| compound | system | functional | remark | one-third of the trace of the ¹⁷O hyperfine tensor [MHz] | smallest-magnitude principal value of the ¹⁷O hyperfine tensor [MHz] | intermediate-magnitude principal component of the oxygen-17 hyperfine interaction [MHz] | principal value of A(¹⁷O) with the largest magnitude [MHz] |
|---|---|---|---|---|---|---|---|
| In-Ga-Zn oxide (amorphous, 1:4:1 metal atomic ratio) | O atom (neighbours Ga at 1.89 Å (which has 4 O), Ga at 2.00 Å (5 O), Ga at 2.01 Å (4 O), In at 2.43 Å (6 O); 2.69 Å from the defect) at an O vacancy holding one H (charge 0; as H on metal; the missing O was bonded to 2 Ga; nearest metals Ga at 1.7 Å, Ga at 2.1 Å, Ga at 2.7 Å, Zn at 2.8 Å and Zn at 3.1 Å) | r²SCAN | not checked against measurements; a learned potential made the glass; it may ionize in a larger cell; this form is never the stable one in HSE06 | -82.4 | -75.1 | -75.1 | -97.0 |
| amorphous Ga-Zn mixed oxide with a molar Ga-to-Zn ratio of 1:1 | O atom (neighbours Ga at 1.89 Å (which has 3 O), Zn at 1.92 Å (4 O), Zn at 2.05 Å (4 O), Ga at 2.29 Å (5 O); 2.84 Å from the defect) at an O vacancy holding one H (charge 0; as H on metal; the missing O was bonded to 3 Ga; nearest metals Ga at 1.9 Å, Ga at 2.0 Å, Ga at 2.4 Å, Zn at 2.9 Å and Zn at 3.4 Å) | r²SCAN | not checked against measurements; a learned potential made the glass; it may ionize in a larger cell; this form is never the stable one in HSE06 | -47.8 | -40.7 | -40.9 | -61.7 |
| a-InGaZnO$_{4}$ (low density, 5.53 g/cc) | O atom (neighbours Ga at 2.01 Å (which has 5 O), In at 2.15 Å (7 O), In at 2.16 Å (5 O), In at 2.49 Å (4 O); 4.29 Å from the defect) at an O vacancy holding one H (charge 0; as H on metal; the missing O was bonded to 1 In, 1 Ga and 1 Zn; nearest metals Ga at 1.7 Å, Zn at 2.2 Å, In at 2.3 Å, Ga at 2.8 Å and Ga at 3.3 Å) | HSE06 on r2SCAN geometries | not checked against measurements; a learned potential made the glass; it may ionize in a larger cell; this form is never the stable one in HSE06 | -85.0 | -77.0 | -77.0 | -101 |
| amorphous In-Ga mixed oxide with a molar In-to-Ga ratio of 1:1 | O atom (neighbours Ga at 1.85 Å (which has 4 O), Ga at 1.89 Å (4 O), In at 2.15 Å (3 O); 3.87 Å from the defect) at an O vacancy holding one H (charge 0; as H on metal; the missing O was bonded to 3 In and 1 Ga; nearest metals Ga at 2.1 Å, In at 2.5 Å, In at 2.7 Å, In at 3.2 Å and In at 3.2 Å) | LAK on r2SCAN geometries | not checked against measurements; a learned potential made the glass; this form is never the stable one in HSE06 | -51.4 | -42.0 | -42.3 | -70.0 |
| In-Ga-Zn oxide (amorphous, 1:1:2 metal atomic ratio) | O atom (neighbours In at 2.12 Å (which has 4 O), In at 2.16 Å (5 O), In at 2.32 Å (5 O), In at 2.40 Å (6 O); 2.87 Å from the defect) at an O vacancy with one H 4.3 Å away (charge 0; as H on metal; the missing O was bonded to 2 In and 2 Zn; the metals nearest to the vacant site are Zn at 1.9 Å, In at 2.1 Å, Zn at 2.2 Å, Zn at 2.6 Å and Zn at 3.2 Å) | HSE06 on r2SCAN geometries | not checked against measurements; a learned potential made the glass; it may ionize in a larger cell; this form is never the stable one in HSE06 | -51.3 | -43.3 | -43.4 | -67.3 |
| In-Ga-Zn oxide (amorphous, 3:1:1 metal atomic ratio) | O atom (neighbours Ga at 1.91 Å (which has 3 O), Zn at 1.95 Å (4 O), In at 2.16 Å (6 O); 2.86 Å from the defect) at an O vacancy with one H 2.2 Å away (charge 0; as H on metal; the missing O was bonded to 2 In and 1 Ga; the metals nearest to the vacant site are In at 1.7 Å, Ga at 1.9 Å, In at 2.9 Å, Zn at 3.2 Å and In at 3.4 Å) | LAK on r2SCAN geometries | not checked against measurements; a learned potential made the glass; it may ionize in a larger cell; this form is never the stable one in HSE06 | -102 | -87.0 | -87.0 | -131 |
| amorphous In-Ga mixed oxide with a molar In-to-Ga ratio of 1:2 | O atom (neighbours Ga at 1.86 Å (which has 3 O), Ga at 1.87 Å (4 O), Ga at 2.33 Å (5 O); 3.0 Å from the defect) at an O vacancy with one H 3.7 Å away (charge 0; as H on metal; the missing O was bonded to 3 Ga; the metals nearest to the vacant site are Ga at 1.7 Å, In at 2.2 Å, In at 2.3 Å, In at 3.0 Å and Ga at 3.4 Å) | HSE06 on r2SCAN geometries | not checked against measurements; a learned potential made the glass; this form is never the stable one in HSE06 | -19.9 | -12.4 | -12.7 | -34.6 |